Formula, Symmetry, Case, Theory, Remark, Defect formation energy [eV]
Na3Ba3AsSb2, P-62m, "neutral Sb vacancy, 27-atom cell, from the pure elements", PBEsol+D3(BJ), doubtful: it includes the strain energy of another functional's geometry, 4.57
Au2Cu4Sn3Bi3, P3m1, "neutral boron interstitial defect, supercell size: 36 atoms, reference: pure elements", DFT (LDA), doubtful: it includes the strain energy of another functional's geometry, 2.22
Nb5WCN5, Cm, "neutral vacancy on the nitrogen sublattice (site 4 of 5), supercell size: 36 atoms, reference: pure elements", DFT (PBEsol), -, 2.88
La2InGe, Amm2, "neutral In-on-La antisite (next to 3 Ge and 4 In), 28-atom cell, from the pure elements", PET-OMAD-S (machine-learned potential), -, 0.83
CaLaSe2, I41/amd, "neutral vacancy on the calcium sublattice, supercell size: 32 atoms, reference: pure elements", DFT (LDA), doubtful: it includes the strain energy of another functional's geometry, 2.44
Ti3IrRhIn3, P-6, "neutral Ti vacancy, 24-atom cell, from the pure elements", DFT (LDA), doubtful: it includes the strain energy of another functional's geometry, 2.76
SrMg2WN4, Pmn21, "neutral vacancy on the magnesium sublattice, supercell size: 32 atoms, reference: pure elements", MS0, doubtful: it includes the strain energy of another functional's geometry, 5.69
Ta5Sb4, I4/m, "neutral Ta vacancy (12-fold site), 27-atom cell, Sb-rich", PET-MAD-S 1.6 (machine-learned potential), -, 2.74
Rh14CuAl, P4/mmm, "neutral vacancy on the rhodium sublattice (site 2 of 5), supercell size: 32 atoms, reference: pure elements", DFT (r2SCAN), -, 2.10
Cu2MnSiS4, I-42m, "neutral vacancy on the manganese sublattice, supercell size: 32 atoms, reference: pure elements", DFT (PBEsol), -, 1.29
Pb6S4SeTe, Cm, "neutral vacancy on the lead sublattice (next to 1 S, 2 Se and 2 Te), supercell size: 36 atoms, reference: pure elements", rVV10, -, 1.96
WMo3Se5Te3, Pm, "neutral selenium self-interstitial, supercell size: 24 atoms, reference: pure elements", SCAN, doubtful: it includes the strain energy of another functional's geometry, 2.56
Ag2Cr3TaS8, R-3m, "neutral Cr-on-Ag antisite, 28-atom cell, from the pure elements", r²SCAN+rVV10, doubtful: it includes the strain energy of another functional's geometry, -0.60
TaMoCuAl8, Cm, "neutral vacancy on the aluminum sublattice (next to 8 Al, 2 Cu and 2 Ta), supercell size: 33 atoms, reference: pure elements", DFT (PBEsol), -, 1.64
InGa3Al3N7, R3m, "neutral antisite gallium on the aluminum sublattice (site 3 of 3), supercell size: 42 atoms, reference: pure elements", N12, doubtful: it includes the strain energy of another functional's geometry, 1.39
Cr4SnSe8, R-3m, "neutral vacancy on the selenium sublattice (site 2 of 2), supercell size: 26 atoms, reference: pure elements", AM05, doubtful: it includes the strain energy of another functional's geometry, 1.56
In4PAs2Sb, P-4m2, "neutral Sb interstitial, 32-atom cell, from the pure elements", r²SCAN+D3(BJ), doubtful, 3.16
Ba2MgCu3As4, P-4m2, "neutral vacancy on the copper sublattice (4-fold site), supercell size: 30 atoms, reference: pure elements", r²SCAN+rVV10+SOC, doubtful: it includes the strain energy of another functional's geometry, 0.47
TaCu2Zn3, P4/mmm, "neutral vacancy on the zinc sublattice (14-fold site), supercell size: 24 atoms, reference: pure elements", PET-MAD-S 1.6 (machine-learned potential), -, 1.37
Ti4NbCN4, R3m, "neutral Nb vacancy, 40-atom cell, from the pure elements", DFT (PBEsol), doubtful, 1.84
MgCdZn4S6, P3m1, "neutral antisite magnesium on the zinc sublattice (site 3 of 4), supercell size: 36 atoms, reference: pure elements", hybrid DFT (HSE06), doubtful: it includes the strain energy of another functional's geometry, -1.17
MnCr2Se4, P-1, "neutral vacancy on the chromium sublattice, supercell size: 28 atoms, reference: pure elements", DFT (PBEsol), -, 1.29
LaAg2O4, C2/c, "neutral vacancy on the oxygen sublattice, supercell size: 28 atoms, reference: pure elements", hybrid DFT (HSE06), doubtful: it includes the strain energy of another functional's geometry, -0.29
TiMoAl4, I-4m2, "neutral vacancy on the aluminum sublattice (next to 8 Al and 4 Ti), supercell size: 48 atoms, reference: pure elements", SG4, doubtful: it includes the strain energy of another functional's geometry, 1.82
ScHfN, P3m1, "neutral vacancy on the hafnium sublattice, supercell size: 27 atoms, reference: pure elements", r²SCAN-L, doubtful: it includes the strain energy of another functional's geometry, 3.17
In5GaP3As3, Pmm2, "neutral In vacancy (site 4 of 5), 24-atom cell, from the pure elements", DFT (PBEsol), -, 3.17
TiCo3Al2, Cmmm, "neutral antisite titanium on the aluminum sublattice (site 3 of 3), supercell size: 36 atoms, reference: pure elements", SevenNet-l3i5 (machine-learned potential), -, 0.45
In3Al3As5Sb, P3m1, "neutral vacancy on the arsenic sublattice (site 3 of 5), supercell size: 36 atoms, reference: pure elements", vdW-DF-C09, doubtful: it includes the strain energy of another functional's geometry, 2.38
AuCu3Sn4, P-3m1, "neutral antisite copper on the gold sublattice, supercell size: 48 atoms, reference: pure elements", DFT (r2SCAN), -, 0.45
Ba2CaFeO6, Fm-3m, "neutral antisite calcium on the barium sublattice, supercell size: 30 atoms, reference: pure elements", DFT (r2SCAN), -, 0.81
Cs2K2HgAs2, R-3m, "neutral vacancy on the arsenic sublattice, supercell size: 28 atoms, reference: pure elements", DFT (PBEsol), -, 1.82
ordered Cd0.5Hg0.5S, I-42d, "neutral copper interstitial defect, supercell size: 32 atoms, reference: pure elements", DFT (PBEsol), -, 1.35